GAM gives MnNiSe<sub>3</sub>S [Cm, No. 8] (remark: doubtful: it includes the strain energy of another functional's geometry) an energy of mixing ΔE<sub>mix</sub> (reference states: MnNiS<sub>4</sub> and MnNiSe<sub>4</sub>, both in space group C2/m) of -13.69 meV/atom.